{"formula": "Cs₂Ni₃VF₁₂", "sg": "R3̄m, #166", "xc": "r²SCAN+U", "mean Bader basin volume (Cs) [Å³]": 37.4, "mean Bader basin volume (Ni) [Å³]": 8.7, "mean Bader basin volume (V) [Å³]": 6.4, "mean Bader basin volume (F) [Å³]": 14.1}
{"formula": "HfZr6Rh2", "sg": "C2/m", "xc": "r2SCAN meta-GGA", "mean Bader basin volume (Hf) [Å³]": 18.1, "mean Bader basin volume (Zr) [Å³]": 19.1, "mean Bader basin volume (Rh) [Å³]": 25.3}
{"formula": "Sr₆SnGe₂", "sg": "Immm, #71", "xc": "r2SCAN meta-GGA", "mean Bader basin volume (Sr) [Å³]": 25.4, "mean Bader basin volume (Sn) [Å³]": 67.1, "mean Bader basin volume (Ge) [Å³]": 44.7}
{"formula": "Ca3Mg2Pt3In", "sg": "Amm2", "xc": "r2SCAN meta-GGA", "mean Bader basin volume (Ca) [Å³]": 13.8, "mean Bader basin volume (Mg) [Å³]": 7.7, "mean Bader basin volume (Pt) [Å³]": 38.7, "mean Bader basin volume (In) [Å³]": 23.5}
{"formula": "Y₂Th", "sg": "R3̄m, #166", "xc": "r2SCAN meta-GGA", "mean Bader basin volume (Y) [Å³]": 26.9, "mean Bader basin volume (Th) [Å³]": 43.5}
{"formula": "RbC8", "sg": "Fddd", "xc": "r2SCAN meta-GGA", "mean Bader basin volume (Rb) [Å³]": 35.2, "mean Bader basin volume (C) [Å³]": 10.6}
{"formula": "CoNiPdPt", "sg": "I4̄m2, #119", "xc": "r2SCAN meta-GGA", "mean Bader basin volume (Co) [Å³]": 10.1, "mean Bader basin volume (Ni) [Å³]": 10.6, "mean Bader basin volume (Pd) [Å³]": 14.7, "mean Bader basin volume (Pt) [Å³]": 17.5}
{"formula": "Ag₂CuTaS₄", "sg": "Pmn2₁, #31", "xc": "r2SCAN meta-GGA", "mean Bader basin volume (Ag) [Å³]": 21.4, "mean Bader basin volume (Cu) [Å³]": 13.8, "mean Bader basin volume (Ta) [Å³]": 14.9, "mean Bader basin volume (S) [Å³]": 25.5}
{"formula": "Ca2PtGe2", "sg": "P4/mbm", "xc": "r2SCAN meta-GGA", "mean Bader basin volume (Ca) [Å³]": 13.8, "mean Bader basin volume (Pt) [Å³]": 29.2, "mean Bader basin volume (Ge) [Å³]": 23.7}
{"formula": "AgCrTe₄", "sg": "P2/m, #10", "xc": "r²SCAN+rVV10", "mean Bader basin volume (Ag) [Å³]": 20.4, "mean Bader basin volume (Cr) [Å³]": 12.4, "mean Bader basin volume (Te) [Å³]": 33.2}
{"formula": "ZnC6H2O4N2·2H2O", "sg": "P-1", "xc": "r²SCAN+rVV10", "mean Bader basin volume (Zn) [Å³]": 9.1, "mean Bader basin volume (C) [Å³]": 7.3, "mean Bader basin volume (O) [Å³]": 16.1, "mean Bader basin volume (N) [Å³]": 12.7, "mean Bader basin volume (H) [Å³]": 2.7}
{"formula": "AgAl(SeO3)2", "sg": "Pna21", "xc": "r2SCAN meta-GGA", "mean Bader basin volume (Ag) [Å³]": 18.2, "mean Bader basin volume (Al) [Å³]": 3.2, "mean Bader basin volume (Se) [Å³]": 13.5, "mean Bader basin volume (O) [Å³]": 14.1}
{"formula": "Na₄Sc₃AlS₈", "sg": "R3̄m, #166", "xc": "r2SCAN meta-GGA", "mean Bader basin volume (Na) [Å³]": 9.0, "mean Bader basin volume (Sc) [Å³]": 10.0, "mean Bader basin volume (Al) [Å³]": 5.1, "mean Bader basin volume (S) [Å³]": 30.3}
{"formula": "Ba₂Sc₂Bi₂As", "sg": "I4/mmm, #139", "xc": "r²SCAN+rVV10", "mean Bader basin volume (Ba) [Å³]": 32.8, "mean Bader basin volume (Sc) [Å³]": 13.1, "mean Bader basin volume (Bi) [Å³]": 54.5, "mean Bader basin volume (As) [Å³]": 30.6}
{"formula": "TiTaVO6", "sg": "P42nm", "xc": "r²SCAN+U", "mean Bader basin volume (Ti) [Å³]": 6.8, "mean Bader basin volume (Ta) [Å³]": 8.9, "mean Bader basin volume (V) [Å³]": 7.9, "mean Bader basin volume (O) [Å³]": 12.4}
{"formula": "BaEuI4", "sg": "C2/c", "xc": "r²SCAN+rVV10", "mean Bader basin volume (Ba) [Å³]": 29.0, "mean Bader basin volume (Eu) [Å³]": 22.9, "mean Bader basin volume (I) [Å³]": 53.4}
{"formula": "Hf7P4", "sg": "C2/m", "xc": "r2SCAN meta-GGA", "mean Bader basin volume (Hf) [Å³]": 15.8, "mean Bader basin volume (P) [Å³]": 21.3}
{"formula": "Y₅Al₂Ge", "sg": "I4/mcm, #140", "xc": "r2SCAN meta-GGA", "mean Bader basin volume (Y) [Å³]": 19.9, "mean Bader basin volume (Al) [Å³]": 34.1, "mean Bader basin volume (Ge) [Å³]": 39.6}
{"formula": "ZrRu₅Ga₄", "sg": "P4/mmm, #123", "xc": "r2SCAN meta-GGA", "mean Bader basin volume (Zr) [Å³]": 12.0, "mean Bader basin volume (Ru) [Å³]": 17.1, "mean Bader basin volume (Ga) [Å³]": 11.3}
{"formula": "alluaudite-type NaMnFe₂(PO₄)₃", "xc": "r²SCAN+U", "mean Bader basin volume (Na) [Å³]": 8.2, "mean Bader basin volume (Mn) [Å³]": 10.4, "mean Bader basin volume (Fe) [Å³]": 7.9, "mean Bader basin volume (P) [Å³]": 2.7, "mean Bader basin volume (O) [Å³]": 14.3}
{"formula": "Sr₂Au₄ZnIn₃", "sg": "P4̄m2, #115", "xc": "r2SCAN meta-GGA", "mean Bader basin volume (Sr) [Å³]": 20.5, "mean Bader basin volume (Au) [Å³]": 29.4, "mean Bader basin volume (Zn) [Å³]": 17.9, "mean Bader basin volume (In) [Å³]": 22.2}
{"formula": "Pd₁₂Au₆Sn", "sg": "R3̄, #148", "xc": "r2SCAN meta-GGA", "mean Bader basin volume (Pd) [Å³]": 15.3, "mean Bader basin volume (Au) [Å³]": 17.2, "mean Bader basin volume (Sn) [Å³]": 15.1}
{"formula": "Ba₂Po₃", "sg": "P1̄, #2", "xc": "r²SCAN+rVV10", "mean Bader basin volume (Ba) [Å³]": 30.5, "mean Bader basin volume (Po) [Å³]": 52.3}
{"formula": "SrAg₃In₄", "sg": "P4/mmm, #123", "xc": "r2SCAN meta-GGA", "mean Bader basin volume (Sr) [Å³]": 21.4, "mean Bader basin volume (Ag) [Å³]": 25.6, "mean Bader basin volume (In) [Å³]": 25.2}